DFT results

We ran ωB97M-V//ωB97X-D3(BJ) on gaseous CrOBr3 (name: tribromooxochromium) and found that its proportion of Cr 3d character in the vertically ionised molecular orbital is 54 %, its proportion of Br 4p character in the vertically ionised molecular orbital is 39 % and its root-mean-square orbital radius r<sub>rms</sub> of the electron removed by vertical ionization is 1.6 Å.
We ran ωB97M-V//ωB97X-D3(BJ) on gaseous CrBr (name: chromium monobromide) and found that its proportion of Cr 3d character in the vertically ionised molecular orbital is 55 %, its proportion of Cr 4s character in the vertically ionised molecular orbital is 35 %, its proportion of Br 4p character in the vertically ionised molecular orbital is 7 % and its root-mean-square orbital radius r<sub>rms</sub> of the electron removed by vertical ionization is 1.4 Å.